First-principles data

Crystal	System	Method	Remark	Thermodynamic charge-state transition energy (0/-1) measured from the valence band top of amorphous In<sub>2</sub>O<sub>3</sub> [eV]
Al_In + F near the interface of amorphous HfO<sub>2</sub> on amorphous In<sub>2</sub>O<sub>3</sub>	distance from interface 1 into the amorphous In<sub>2</sub>O<sub>3</sub>: 6.7 Å	r²SCAN	one site in one model; a metastable level in HSE06; the glass itself may hold the carrier; includes a wider rearrangement of the stack; the same calculation in HSE06 missed its lab check	0.63